When ordered Sc0.8Ga0.2N (R-3m) (lattice fixed to that of Sc4InN5) is calculated with LDA, the calculated E_g^dir is 1.235 eV.

When YAuTi2O6 (Pmn21) is calculated with r2SCAN, the enthalpy of formation is -2.9 eV atom⁻¹.